Computed values

Calculations on ordered MoS1.25Se0.75 in P3m1 with GGA-PBE (remark: doubtful: it includes the strain energy of another functional's geometry) yield a heat of formation of -0.8 eV atom⁻¹. With GGA-PBE, we obtain for CuAuNa4P2 in C2/m (under biaxial strain of +3% in the (100) plane, other dimensions fixed) an average distance from each atom to its closest neighbor of 2.663 angstrom, a minimum distance from P to its nearest neighbors of 2.252 angstrom and a longest P–neighbour distance in the first coordination sphere of 2.418 angstrom. Calculations on Hg3AsSe4I in P63mc with GGA-PBEsol yield a volume of 29 A^3/atom. With GGA-PBEsol, we obtain for a sheet of HfNI (+2% biaxial strain in its plane) an ionisation energy of 5.3 eV. With GGA-PBEsol, we obtain for high tridymite (SiO2) (+0.8% [0001] uniaxial strain) a min. optical phonon freq. at Γ (imag. as negative) of -81.70 cm⁻¹. With GGA-PBEsol, we obtain for ordered Si0.5Sn0.5 in P63mc (remark: doubtful: the gap is so narrow that the bands may be crossed or inverted) a calculated direct band gap of 0.136 eV. Calculations on PbHfSr2O6 in P4/mmm with GGA-PBE yield an electron effective mass of 0.20 m0. Calculations on A15 V3Si in Pm-3n with GGA-PBE yield a density of states N(E) averaged over approximately E_F ± 0.2 eV of 1.519 states/eV per atom. Calculations on wurtzite InP in P63mc with SevenNet-0 (machine-learned potential) yield a min. optical phonon freq. at Γ (imag. as negative) of 70.01 cm⁻¹. With GGA-PBE, we obtain for GaZrSrSb in Amm2 (+1% [100] uniaxial strain) (remark: doubtful) an E_strain of 0.483 meV/atom. With PET-OMat-S (machine-learned potential), we obtain for Fe2Co3Pd3 in P-4m2 a single-crystal elastic constant C44 of 98.15 GPa and a Hill-averaged Poisson ratio of 0.308. With GFN1-xTB (tight binding), we obtain for ordered Ge0.4Si0.6 in Cm (biaxially strained by -1% in the (010) plane) a calculated direct band gap of 0.677 eV.